Computed values

SnTiO<sub>4</sub> (P6<sub>3</sub>)
functional: PBEsol
density: 2.573 g/cm³
mean distance to the nearest neighbour: 1.820 Å
lattice constant a: 5.875 Å
lattice constant c: 9.955 Å
mean distance from the Sn site to its 4 nearest neighbours: 1.934 Å

LiBaLuTeO<sub>6</sub> (F-43m)
functional: PBE
density: 7.178 g/cm³
mean distance to the nearest neighbour: 2.119 Å
lattice constant a: 7.949 Å
mean distance from the Lu site to its 12 nearest neighbours: 2.811 Å